- elementary step CH3OH* → CH3* + OH* over Rh(211) in the presence of 9.4 preadsorbed CO species per nm², 1.07 nm² cell: RPBE//rev-vdW-DF2 transition-state energy relative to the gas-phase reactant 2.76 eV, change in apparent activation energy relative to the clean surface, both measured from the gas phase 1.37 eV